Simulation summary

Task: estimate the r2SCAN+U result for Na$_{3}$ScMo$_{2}$O$_{6}$ (C2/m).
Answer: hole effective mass m$_{h}$* at 11° from [100] 2.6 mₑ, m$_{h}$* along b 3.6 mₑ and hole mass 11° off the ab-plane normal 5.0 mₑ